Calculated properties

compound	symmetry	case	method	remark	result
Mg3N2	No. 164	+3% biaxial strain parallel to (11-20), zero out-of-plane strain	PBEsol	-	harmonic average of the effective mass of holes over crystal directions 0.340 mₑ; ΔE vs. the undeformed cell 14.24 meV atom⁻¹; mean in-plane stress σ∥ (positive = tensile) 6.653 GPa
MnC4N6	No. 136	-	PBEsol	not the ground state; doubtful	harmonic average of the effective mass of holes over crystal directions 5.964 mₑ
C5FeO5	No. 15	under an applied pressure of 2 GPa	r2SCAN+rVV10	doubtful	harmonic average of the effective mass of holes over crystal directions 5.286 mₑ
Cd7BeS6Se2	No. 156	+2% biaxial strain parallel to (11-20), zero out-of-plane strain	PBEsol	-	harmonic average of the effective mass of holes over crystal directions 0.376 mₑ; mean in-plane stress σ∥ (positive = tensile) 2.608 GPa
ScSeF	Pmmn	-	HSE06+D3	doubtful	harmonic average of the effective mass of holes over crystal directions 0.459 mₑ
AlVCl4I2	No. 12	-	HSE06	-	harmonic average of the effective mass of holes over crystal directions 1.754 mₑ; largest on-site spin moment 1.883 Bohr magnetons
InB3N4	No. 38	-	r2SCAN	-	harmonic average of the effective mass of holes over crystal directions 0.599 mₑ
ScGe2BiTe5	No. 156	-	r2SCAN+rVV10	-	harmonic average of the effective mass of holes over crystal directions 0.208 mₑ
Ca2BiInS5	Cmc21	-	N12	-	harmonic average of the effective mass of holes over crystal directions 0.659 mₑ
Ge6SnSe8	No. 148	-	r2SCAN+rVV10	-	harmonic average of the effective mass of holes over crystal directions 0.947 mₑ
InGa5P2As4	No. 156	-	N12	doubtful: the gap is so narrow that the bands may be inverted	harmonic average of the effective mass of holes over crystal directions 0.149 mₑ
InTlF6	No. 148	-	HSE06	doubtful	harmonic average of the effective mass of holes over crystal directions 1.906 mₑ
YTaN2O	No. 46	-	r2SCAN	-	harmonic average of the effective mass of holes over crystal directions 1.481 mₑ; GH 103.5 GPa; modulus of elasticity (Hill average) 268.3 GPa; ΔE (vs. P21/c phase) 41.81 meV atom⁻¹; Poisson's ratio from the Hill-averaged bulk and shear moduli 0.296
Ti2Au2AlIn	No. 115	-	PBEsol	doubtful	harmonic average of the effective mass of holes over crystal directions 1.032 mₑ
kyanite (Al2SiO5)	-	ε_biax = +2% in the (001) plane	PBEsol	doubtful: a label or description may not fit the structure that was computed	harmonic average of the effective mass of holes over crystal directions 2.733 mₑ; ΔE vs. the undeformed cell 7.633 meV atom⁻¹; mean in-plane stress σ∥ (positive = tensile) 6.732 GPa
CH7F5N6O2S	No. 2	under an applied pressure of 1 GPa	r2SCAN+D3(BJ)	doubtful	harmonic average of the effective mass of holes over crystal directions 8.617 mₑ
MgYNO	Pca21	on the lattice of MgLaNO	mBJ	doubtful	harmonic average of the effective mass of holes over crystal directions 0.969 mₑ
CaSnO3	R-3	-1.5% biaxial strain in the (0001) plane	GLLB-SC	doubtful	harmonic average of the effective mass of holes over crystal directions 2.872 mₑ
InS	No. 58	under uniaxial strain of +1.5% in the [100] direction	PBEsol	doubtful: it relaxed to a cell whose proportions differ from the given one's by over 8%	harmonic average of the effective mass of holes over crystal directions 0.338 mₑ; ΔE vs. the undeformed cell 0.120 meV atom⁻¹; uniaxial stress σ (positive in tension) 0.209 GPa
Mg2SnSiN4	I-42m	-	PBEsol	-	harmonic average of the effective mass of holes over crystal directions 1.435 mₑ; GH 78.92 GPa; modulus of elasticity (Hill average) 203.1 GPa; c11 213.4 GPa; c12 149.7 GPa
beta-TaNO	No. 14	-	PBEsol	doubtful	harmonic average of the effective mass of holes over crystal directions 1.197 mₑ
CaAl2Te4	I422	-	AM05	-	harmonic average of the effective mass of holes over crystal directions 0.486 mₑ
C10H11NTe	P-1	at 4 GPa	LDA	doubtful	harmonic average of the effective mass of holes over crystal directions 1.698 mₑ
Pb2HfSnO6	No. 225	-	MS1	doubtful	harmonic average of the effective mass of holes over crystal directions 0.806 mₑ
Ba4AgAuO6	No. 63	under an applied pressure of 20 GPa	r2SCAN	-	harmonic average of the effective mass of holes over crystal directions 0.608 mₑ
Pb2Zn3Te5	No. 160	under an applied pressure of 3 GPa	LDA	-	harmonic average of the effective mass of holes over crystal directions 0.361 mₑ
Ag2ZnSiS4	Pc	at 1.5 GPa	PBEsol	-	harmonic average of the effective mass of holes over crystal directions 0.758 mₑ
W3MoO12	No. 47	ε_biax = -1.6% in the (010) plane	r2SCAN+rVV10	doubtful	harmonic average of the effective mass of holes over crystal directions 1.668 mₑ
Hg2Mg3S4Se	No. 160	+4.5% [11-20]/[0001] shear strain	PBEsol	-	harmonic average of the effective mass of holes over crystal directions 0.249 mₑ; ΔE vs. the undeformed cell 2.230 meV atom⁻¹; shear stress τ 0.651 GPa
Li2CdSTe	No. 156	-	PBEsol	-	harmonic average of the effective mass of holes over crystal directions 0.351 mₑ
Cu2NbVO6	No. 146	-	rev-vdW-DF2	doubtful	harmonic average of the effective mass of holes over crystal directions 3.159 mₑ
Ga2B2P3Sb	R3m	-	LAK	-	harmonic average of the effective mass of holes over crystal directions 0.254 mₑ